Computed values

The etch step (*Ge)(*GeH)2GeH + HF(g) + NH3(g) → (*Ge)(*GeH)2GeF + H2(g) + NH3(g) (HF replacing H, with NH3 as the proton's relay) on Ge(110), with one H on each top Ge atom (1.36 nm² cell) was studied in HSE06-D3(BJ)//r2SCAN+rVV10 (remark: not checked against measurements), where its co-adsorption energy of both molecules before reaction (negative if bound) equals -0.85 eV, its reaction energy (from the separated reactants to the separated products) equals -0.23 eV, its reaction energy (from the separated reactants to the adsorbed products, before desorption) equals -0.56 eV and its desorption energy of both gaseous products equals 0.33 eV.
Within DD-PBE0 on HSE06 geometries, an O_i center in alpha-quartz SiO2 (space group P3221) (charge +1, spin 1/2, about C1 symmetry, nucleus: Si with 4 O at 1.60 to 1.64 Å, 3.92 Å from the atom with the most spin) (remark: the isotropic part lacks core polarization) is found to have an isotropic ²⁹Si hyperfine coupling a of 0.47 MHz and an axial ²⁹Si hyperfine coupling b (A∥ = a + 2b) of -0.28 MHz.
interstitial O in a-InGaZnO4 at a reduced density of 5.53 g/cm³ (charge -2, as an oxide ion, with O bonded to Ga at 1.90 Å, In at 2.03 Å, In at 2.11 Å) was studied in DFT (r2SCAN) (remark: a learned potential made the glass), where its highest harmonic wavenumber of the defect's atoms, with the host held equals 656 cm-1 and its Bader charge of that O equals -1.30 e.
the Ru(DMBD)(CO)3/HI/H2 ABC-type thermal ALD process for Ru on Ru(0001) (doses: 10 Pa for 2 s then 100 Pa for 10 s then 100 Pa for 10 s, with 5 s purges, dmbd: 2,3-dimethylbutadiene) was studied in a mean-field microkinetic model on RPBE//rev-vdW-DF2 (worse than guessing on published processes) (remark: this model missed its lab check; the model has no sink for the precursor's carbon, so any that stays limits growth; no growth of Ru, with solid C favoured; that may be false, as this functional puts deposition too far uphill), where its net Ru growth per cycle (100 °C) equals 0.00 atoms/nm² and its net Ru growth per cycle (200 °C) equals 0.11 atoms/nm².
Intact adsorbed acetic acid on uncovered (110) face of molybdenum (adsorption density 0.89 nm⁻²) was studied in r2SCAN on r2SCAN+rVV10 geometries, where its work function with the adsorbate equals 4.00 eV.
the gas-phase reaction SiHMe3 → SiMe3 + H was studied in a collision-limit estimate on ωB97M(2)//PBE0-D3(BJ) (remark: not checked against measurements), where its log10 of an upper bound on the high-pressure rate constant in s⁻¹ (200 °C) equals -26.9, its log10 of an upper bound on the high-pressure rate constant in s⁻¹ (300 °C) equals -19.3 and its log10 of an upper bound on the high-pressure rate constant in s⁻¹ (400 °C) equals -13.9.
Within rev-vdW-DF2, La-for-Mo substitution in a freestanding 2H-phase MoS2 monolayer (remark: not checked against measurements) is found to have a formation energy when neutral (from double-hcp La and bcc Mo) of 2.56 eV.
Within optB88-vdW//rev-vdW-DF2, the surface reaction Rh(cyclo[CCHCHCHCH])(C2H4)2_ads → Rh(C2H4)2_ads + cyclo[CCHCHCHCH]_ads on Rh(211) (remark: the same calculation in rev-vdW-DF2 missed its lab check; no saddle, and the path may rise further) is found to have an energy of the proposed path's top above the adsorbed reactant of 0.72 eV.
wurtzite ZnO doped with 8.33% Be on the cation sites ((0001) film, -1% biaxial strain, one Zn44Be4O48 SQS) was studied in r2SCAN+rVV10, where its density equals 5.741 g/cm³, its effective polar phonon frequency (perpendicular to c) equals 429 cm-1 and its effective polar phonon frequency (along c) equals 414 cm-1.
S on N's site in h-BN (space group P63/mmc) was studied in DD-RSH-CAM (remark: this method missed its lab check on levels), where its emission width at 300 K (hole capture at charge 0) equals 0.59 eV.
Within r2SCAN+rVV10, Ge-doped polar orthorhombic Hf0.5Zr0.5O2 (Pca2₁) with Ge on 6.25% of cation sites ((001) thin film under -2% epitaxial strain, equal biaxial, one Hf15Zr15Ge2O64 SQS supercell, single-domain, Cartesian 1 along the longest lattice vector of the polar cell, 3 along +P with fluorite as the zero of polarization) is found to have a clamped-ion piezoelectric constant e33 of 0.64 C/m², an internal-strain part of the piezoelectric constant e33 of -1.80 C/m² and a clamped-ion elastic constant C33 of 463 GPa.
Within B2GP-PLYP-D3(BJ)//ωB97X-D3(BJ), the gas-phase DEA channel MnI(CO)2 + e⁻ → MnI(CO)⁻ + CO (remark: not checked against measurements; spin-contaminated) is found to have a thermochemical threshold energy at 0 K of -0.44 eV.
Within r2SCAN-D4//ωB97X-D3(BJ), the gas-phase dissociation SnMe3(dmp) → SnMe3 + dmp (dmp: 3-dimethylaminopropyl) (remark: not checked against measurements) is found to have a bond dissociation energy at 0 K of 2.60 eV.
the aqueous cleavage of the Si-O bond of Si(OSiH3)2(OH)-OSiH3 (a cluster model of SiO2) by water (helped by ethylenediamine) (3 further explicit waters, etchant at 1 mol/L, associative path) was studied in PBE0-D3(BJ)/SMD//B3LYP-D4 (remark: this method missed its lab check; in ωB97M-V/SMD it lies below a neighboring minimum, so is no barrier from that side), where its Gibbs energy of the second transition state relative to the separated reactants (H transfer, 25 °C) equals 34.7 kJ/mol.
Within ωB97X-D3(BJ), the product complex of the gas-phase silylation Ni(CH2CHCH2)Cp + Si2H6 → Ni(SiH3)Cp + SiH3CH2CHCH2 (multiplicity = 1) is found to have an entropy at 298 K and 1 bar relative to the separated reactants of -172.1 J/(mol K), a C-Si distance (additional bond between the two reactants) of 2.88 Å, a C-Si Mayer bond order (additional bond between the two reactants) of 0.13 and a total Hirshfeld charge on the first reactant's atoms of 0.02 e.
Within ωB97M-V/SMD//B3LYP-D4, the aqueous cleavage of the Si-O bond of Si(OH)2-O in the ring Si(OH)2O(Si(OH)2O)2 (a cluster model of strained SiO2) by water (extra explicit H2O: 3, medium: pure water, mechanism: associative) (remark: this method missed its lab check; the change with temperature is unreliable) is found to have a Gibbs energy barrier at 80 °C (largest rise from the reactants or any minimum reached first) of 92.5 kJ/mol, a log10 of the Eyring rate per bond in s⁻¹ (80 °C, in pure water) of -0.8, a Gibbs energy barrier at 160 °C (largest rise from the reactants or any minimum reached first) of 109.0 kJ/mol and a log10 of the Eyring rate per bond in s⁻¹ (160 °C, in pure water) of -0.2.
Within rev-vdW-DF2, SiClF2 adspecies on the Si termination of CoSi2(111) (remark: this method missed its lab check) is found to have a formation energy (against HF(g), SiH4(g), HCl(g) and H2(g)) of -4.29 eV.
cation–anion codoped Pca2₁ HfO2 (Nb on 6.25% of cation sites, N on 3.12% of anion sites) (stress-free, Hf30Nb2O62N2 SQS supercell, one configuration) was studied in r2SCAN+rVV10, where its volume per cation site equals 33.04 Å³ and its mean polar displacement of the anions from their fluorite sites equals 0.282 Å.
Within DFT-PBEsol, perovskite LaScO3 ((001) film at +3% biaxial strain, space group P21/m) (remark: not checked against measurements) is found to have a lowest zone-center optical phonon (20-atom cell, no LO-TO splitting) of 86 cm-1 and a highest zone-center optical phonon (20-atom cell, no LO-TO splitting) of 638 cm-1.
wurtzite Al0.75Sc0.25N doped with 12.5% Y on the cation sites (zero stress, single Al30Sc12Y6N48 SQS, homogeneous polarization switching via the nonpolar h-BN-like phase) was studied in DFT (r2SCAN), where its spontaneous polarization (half the charge switched along c) equals 103.9 μC/cm².
Within r2SCAN+rVV10, a free-standing Hf0.5Zr0.5O2 slab (parent phase: polar orthorhombic Pca21, orientation: (110), cation layers: 8) (polar axis along c, alternating Hf and Zr planes, 3 NH3 adsorbed per 37 Å² surface cell on each side) (remark: not checked against measurements) is found to have a change from the bulk in the spacing between cation layers 1 and 2 (counted from the surface, mean of both faces) of -5.7 %, a change from the bulk in the spacing between cation layers 2 and 3 (counted from the surface, mean of both faces) of 2.0 %, a change from the bulk in the spacing between cation layers 3 and 4 (counted from the surface, mean of both faces) of -1.3 % and a change from the bulk in the spacing between cation layers 4 and 5 (counted from the surface, mean of both faces) of 0.8 %.
Within ωB97M-V/SMD//B3LYP-D4, the second transition state in the aqueous cleavage of the Si-O bond of Si(NHSiH3)2(OH)-OSiH3 (a cluster model of silicon oxynitride) by water (helped by H3PO4) (3 further explicit waters, etchant at 1 mol/L, associative path; at this point: H transfer) is found to have a Si-O Wiberg bond order (bond to the leaving group) of 0.67, an intrinsic atomic orbital charge on the central Si of 1.80 e and an intrinsic atomic orbital charge on the leaving O of -1.01 e.
Within dielectric-dependent range-separated hybrid r2SCAN, Zn on Sn's site in free-standing monolayer SnSe (puckered) (remark: no stable state was found at the charge between them; an unsure charge correction; a charge is only barely stable; such values missed their lab check) is found to have a transition level above valence band (+2/0) of 0.03 eV, a transition level below conduction band (+2/0) of 2.16 eV and a transition level relative to the vacuum level (+2/0) of -5.05 eV.
Within ωB97X-D3(BJ), the gas-phase reaction HN(CH3)2 + cyclo[OSiH2OSiH2] → CH3N(CH3)SiH2OSiH2OH (second reactant: a molecular model of a siloxane ring of two Si; surface modeled: silica) is found to have a reaction entropy at 298 K and 1 bar of -125.6 J/(mol K) and a zero-point contribution to the reaction enthalpy of 1.0 kJ/mol.
the CO⁺ + W(CO)3(PF3) + 2e⁻ fragmentation channel of gas-phase W(CO)4(PF3) under electron impact was studied in PBE0-D3(BJ)//ωB97X-D3(BJ) (remark: not checked against measurements), where its thermochemical threshold energy at 0 K equals 16.07 eV.
Within r2SCAN + spin-orbit coupling, TlPd5As (space group P4/mmm) (structure optimized with r2SCAN) is found to have a product ρλ of resistivity and mean free path (constant mean free path, along a) of 39.7 ×10⁻¹⁶ Ω m², a product ρλ of resistivity and mean free path (constant mean free path, along c) of 26.1 ×10⁻¹⁶ Ω m² and a product ρλ of resistivity and mean free path (constant mean free path, from the conductivity's mean over directions) of 33.8 ×10⁻¹⁶ Ω m².
Within ωB97M-V//ωB97X-D3(BJ), the gas-phase ion-pair formation e⁻ + AlF3(thf) → AlF3⁻ + THF⁺ + e⁻ (thf: tetrahydrofuran) (remark: not checked against measurements) is found to have a thermochemical threshold energy at 0 K of 10.06 eV.
the aqueous cleavage of the B-O bond of B(OH)2-OSi(OH)3 (a cluster model of borosilicate glass) by H3PO4 (3 further explicit waters, etchant at 1 mol/L, associative path) was studied in ωB97M-V/C-PCM//B3LYP-D4 (remark: this method missed its lab check), where its Gibbs energy of the reactant complex relative to the separated reactants (25 °C) equals 13.1 kJ/mol, its Gibbs energy of the first transition state relative to the separated reactants (B-O forms, 25 °C) equals 26.8 kJ/mol, its Gibbs energy of the intermediate relative to the separated reactants (adduct, 25 °C) equals 27.7 kJ/mol, its Gibbs energy of the second transition state relative to the separated reactants (B-O breaks and H transfer, 25 °C) equals 47.0 kJ/mol and its Gibbs energy of the product complex relative to the separated reactants (25 °C) equals 24.0 kJ/mol.
the N dopant at the O site of amorphous In-Ga-O with cation ratio In:Ga = 3:1 (O site originally coordinated by Ga (1.93 Å) and three In (2.14, 2.16 and 2.27 Å)) was studied in DFT (r2SCAN) (remark: a learned potential made the glass; not checked against measurements, and a related check on crystals missed; one site in one model), where its transition level above valence band (+1/-1) equals 0.85 eV.
gaseous Ir(EtCp)(cod) (name: (1,5-cyclooctadiene)(ethylcyclopentadienyl)iridium) was studied in ωB97M-V//ωB97X-D3(BJ) (remark: the ion is at best metastable), where its C 2p share of the extra electron's orbital in the relaxed anion equals 44 %, its Ir 5d share of the extra electron's orbital in the relaxed anion equals 39 %, its Ir 6s share of the extra electron's orbital in the relaxed anion equals 6 %, its share of the extra electron's orbital in the relaxed anion that lies outside the free atoms' occupied shells equals 6 % and its root-mean-square radius of the extra electron's orbital in the relaxed anion equals 2.2 Å.
Within a collision-limit estimate on ωB97M-V//PBE0-D3(BJ) with Lindemann falloff, the gas-phase reaction BF3 → BF2 + F (remark: not checked against measurements) is found to have a log10 of an upper bound on the rate constant in s⁻¹ (300 °C, in 100 Pa of N2) of -51.0.
the surface reaction AlBr(ads) → Al(ads) + Br(ads) on W(110) was studied in harmonic transition-state theory on RPBE//rev-vdW-DF2 (remark: an earlier saddle may be higher), where its log10 of the forward rate constant in s⁻¹ (200 °C) equals 5.4, its log10 of the forward rate constant in s⁻¹ (300 °C) equals 6.6, its log10 of the forward rate constant in s⁻¹ (400 °C) equals 7.4, its log10 of the backward rate constant in s⁻¹ (300 °C, per site at unit coverages) equals 7.6 and its log10 of the reaction probability per collision from the gas (300 °C) equals 0.0.